Calculated properties

Calculations on SnZnAs2 (P-4m2) (on the lattice of ZnSnP2) with PET-OMat-S (machine-learned potential) yield a lowest optical phonon at the zone centre (negative if imaginary) of 34.11 cm⁻¹.

Calculations on Ga3As2Bi (I-4m2) with PBE yield a lowest optical phonon at the zone centre (negative if imaginary) of 40.56 cm⁻¹.

With MACE-MPA-0 (machine-learned potential), we obtain for InScAl2O6 (I-42m) a lowest optical phonon at the zone centre (negative if imaginary) of -291.8 cm⁻¹.

Calculations on L12 Ga3Sc (Pm-3m) with PBEsol yield a lowest optical phonon at the zone centre (negative if imaginary) of 133.1 cm⁻¹.

With SevenNet-0 (machine-learned potential), we obtain for AlInCu2O4 (C2/m) (-1% biaxial strain in the (001) plane) a lowest optical phonon at the zone centre (negative if imaginary) of 97.83 cm⁻¹.

Calculations on Mg7ZnO8 (P2/m) with PBE yield a lowest optical phonon at the zone centre (negative if imaginary) of 126.9 cm⁻¹, a mean electronic relative permittivity of 3.380 and a long-wavelength refractive index (mean over directions) of 1.838.

Calculations on NiPtSi2 (Pmc21) (at 10 GPa) with PBEsol yield a lowest optical phonon at the zone centre (negative if imaginary) of 90.16 cm⁻¹.

Calculations on Mg3CTe (Pm-3m) (-0.8% biaxial strain in the (001) plane) with PBEsol yield a lowest optical phonon at the zone centre (negative if imaginary) of 117.8 cm⁻¹.

With MACE-MPA-0 (machine-learned potential), we obtain for AlGaIn4As6 (Cm) a lowest optical phonon at the zone centre (negative if imaginary) of 44.56 cm⁻¹.

With PBEsol, we obtain for Heusler SnFe2Ti (-1% biaxial strain in the (001) plane) a lowest optical phonon at the zone centre (negative if imaginary) of 230.8 cm⁻¹.

Calculations on NiClI (R3m) (at 4 GPa) with PBE+D3(BJ) yield a lowest optical phonon at the zone centre (negative if imaginary) of 119.5 cm⁻¹.

Calculations on GaAlB2N4 (Amm2) with PBEsol yield a lowest optical phonon at the zone centre (negative if imaginary) of 196.8 cm⁻¹, a mean electronic relative permittivity of 5.159 and a long-wavelength refractive index (mean over directions) of 2.271.

With PET-OMat-S (machine-learned potential), we obtain for Al2FeLaO6 (Fm-3m) (remark: not the ground state) a lowest optical phonon at the zone centre (negative if imaginary) of -266.4 cm⁻¹.

With PBEsol, we obtain for TaVN (P4/nmm) a lowest optical phonon at the zone centre (negative if imaginary) of 108.9 cm⁻¹.

Calculations on In4SeS3 (P3m1) with PET-OMAD-S+D3(BJ) (machine-learned potential) yield a lowest optical phonon at the zone centre (negative if imaginary) of 23.80 cm⁻¹.

Calculations on MgCdZn2Se4 (P3m1) with SevenNet-l3i5 (machine-learned potential) yield a lowest optical phonon at the zone centre (negative if imaginary) of 32.02 cm⁻¹.

With EAM (force field), we obtain for L12 Pd3Ni a lowest optical phonon at the zone centre (negative if imaginary) of 135.4 cm⁻¹.

With PBEsol, we obtain for CuPt-ordered In2PAs (R3m) a lowest optical phonon at the zone centre (negative if imaginary) of 46.20 cm⁻¹.

In the lab, unstrained MgS (B1, Fm-3m) shows a refractive index of 2.271 (at 589 nm). In the lab, unstrained MgS (rock salt, Fm-3m) shows an electronic permittivity of 5.1. Calculations on MgS (P63mc) (-2.25% biaxial strain in the (11-20) plane) with PBEsol yield a lowest optical phonon at the zone centre (negative if imaginary) of 55.71 cm⁻¹, a mean electronic relative permittivity of 4.166 and a long-wavelength refractive index (mean over directions) of 2.041.

Calculations on rocksalt VC (+1% biaxial strain in the (001) plane) with PET-OMat-S (machine-learned potential) yield a lowest optical phonon at the zone centre (negative if imaginary) of 532.2 cm⁻¹.

With PBE, we obtain for L12 PtFe3 (at 12 GPa) a lowest optical phonon at the zone centre (negative if imaginary) of 148.3 cm⁻¹.

Calculations on Pd2CaAs2 (I4/mmm) (+3% biaxial strain in the (001) plane) with PBEsol yield a lowest optical phonon at the zone centre (negative if imaginary) of -30.12 cm⁻¹.

Calculations on kyawthuite (BiSbO4) (+2% biaxial strain in the (001) plane) with PBEsol yield a lowest optical phonon at the zone centre (negative if imaginary) of 46.55 cm⁻¹, a mean electronic relative permittivity of 5.658 and a long-wavelength refractive index (mean over directions) of 2.379.

With Stillinger-Weber (force field), we obtain for Cd4Hg2STe5 (P3m1) a lowest optical phonon at the zone centre (negative if imaginary) of 23.33 cm⁻¹.

With PET-OMat-S (machine-learned potential), we obtain for Zn3Cd2Mg3S8 (Cmm2) a lowest optical phonon at the zone centre (negative if imaginary) of 58.27 cm⁻¹.

With GFN1-xTB (tight binding), we obtain for SnGe9 (Imm2) a lowest optical phonon at the zone centre (negative if imaginary) of 44.60 cm⁻¹.

With MACE-MPA-0 (machine-learned potential), we obtain for NiCoFe (P3m1) a lowest optical phonon at the zone centre (negative if imaginary) of 94.51 cm⁻¹.

Calculations on CoSbS (P213) with PW91 yield a lowest optical phonon at the zone centre (negative if imaginary) of 114.0 cm⁻¹.

With GFN1-xTB (tight binding), we obtain for ReMo2WS8 (Pmm2) (remark: doubtful: it relaxed to a cell whose proportions differ from the given one's by over 8%) a lowest optical phonon at the zone centre (negative if imaginary) of 20.16 cm⁻¹.

Calculations on vacancy-ordered double perovskite Cs2TeI6 with PBEsol yield a lowest optical phonon at the zone centre (negative if imaginary) of 12.62 cm⁻¹, a mean electronic relative permittivity of 5.938, a long-wavelength refractive index (mean over directions) of 2.437 and a birefringence (extraordinary less ordinary index) of 0.000.

With PBE+D3(BJ), we obtain for AlLaO3 (P3m1) a lowest optical phonon at the zone centre (negative if imaginary) of 109.8 cm⁻¹.

Calculations on SiGe (P-3m1) (+0.8% biaxial strain in the (11-20) plane) with Tersoff (force field) yield a lowest optical phonon at the zone centre (negative if imaginary) of 142.8 cm⁻¹.